Simulation summary

With vdW-DF-C09, we obtain for InScAsI [P$\bar{6}$m2, no. 187] (at 2 gigapascals) a density of states N(E) averaged over approximately E$_{F}$ ± 0.2 eV of 0.510 states/eV per atom. With PET-OMAD-S+D3(BJ) (machine-learned potential), we obtain for CdI2-type MgI$_{2}$ [P$\bar{3}$m1, no. 164] (remark: without LO-TO splitting) a top zone-centre optical mode of 269 cm-1. With GGA-PBE, we obtain for ZnLa$_{2}$P$_{2}$Te [P$\bar{6}$m2, no. 187] ((0001) biaxial strain, ε = +0.75%) a lowest Γ-point phonon frequency excluding acoustic modes (imaginary reported as negative) of 35.10 cm-1. Calculations on ordered Zn$_{2}$Sn$_{0.5}$Si$_{0.5}$O$_{4}$ [F$\bar{4}$3m, no. 216] with rigid-ion Morse (force field) yield an incompressibility of 154 GPa.